Simulation summary

When Cu1 K1 Li1 O4 P1 [C2] is calculated with HSE06, the calculated minimum vertical gap between the valence and conduction bands is 4.00 eV, the crystallographic density Dx is 3.52 g/cm^3 and the decomposition energy ΔEd (compound minus competing phases) is 87 meV per atom.
When As1 Ge1 Ni3 Sb1 [Cmcm] is calculated with r2SCAN, the magnetization M is 0.0 Bohr magnetons per atom.
We ran r2SCAN on barium oxide [P6̄m2] and found that its formation enthalpy is -2.6 eV atom⁻¹. When BaO (Fm-3m) is measured, the formation enthalpy is -558 kJ/mol (298 K).
When Ca23HgSb8(BO3)8 [P-6m2] is calculated with r2SCANh, the cell volume per atom is 18 Å³/atom.
When LiNbO3-type magnesium metagermanate is calculated with r2SCAN, the crystallographic density Dx is 5.08 g/cm^3, the decomposition energy ΔEd (compound minus competing phases) is 69 meV per atom and the cohesive energy per atom is 5.08 eV atom⁻¹. In the lab, MgGeO3 (ilmenite, R-3) shows a density of 4.97 g/cm³.
We ran r2SCAN on Be4 Ga2 Mg1 N8 Si2 [P2/c] and found that its shear modulus of elasticity is 92 GPa and its Young's modulus E is 230 GPa.
When Li1 Nd3 O8 Sr1 Ti1 [Cm] is calculated with GW (G0W0@r2SCAN) (remark: 4f levels left out), the calculated electronic band gap is 5.2 eV.
When Cs1 Cu2 S4 V1 [P222₁] is calculated with HSE06, the calculated minimum vertical gap between the valence and conduction bands is 2.41 eV and the calculated band gap including spin-orbit coupling is 2.02 eV.
When BaYPd2 [Pmmn] is calculated with r2SCAN, the crystallographic density Dx is 6.74 g/cm^3, the decomposition energy ΔEd (compound minus competing phases) is 43 meV per atom, the cohesive energy per atom is 4.30 eV atom⁻¹ and the D(EF) is 0.67 per eV per atom.
When the (010) surface of ThSi [Cmcm] is calculated with r2SCAN+rVV10, the work function φ is 2.8 eV.
We ran the study of adsorption in HSE06+D4 (starting from r2SCAN+rVV10's structures) on the (10-10) surface of K2NiC2 [P-3m1] and found that its H* adsorption energy ΔE_ads (hybrid DFT, HSE06+D4) is -0.17 eV.
We ran r2SCAN+rVV10 on Co1 H2 O4 Tl1 [Pc] and found that its shear modulus of elasticity is 37 GPa and its Young's modulus E is 98 GPa.
When Y5Zr2N6F2 [R-3m] is calculated with r2SCAN, the B0 is 117 GPa.
We ran r2SCAN+rVV10 on Ba1 La2 N2 O3 Si1 [P4/mbm] and found that its magnetization M is 0.0 Bohr magnetons per atom.
We ran r2SCAN on Be1 Si1 Ti1 [Pnma] and found that its formation enthalpy is -0.6 eV atom⁻¹.
We ran r2SCAN on Si3 Zn2 Zr3 [Pmma] and found that its shear modulus of elasticity is 70 GPa and its Young's modulus E is 177 GPa.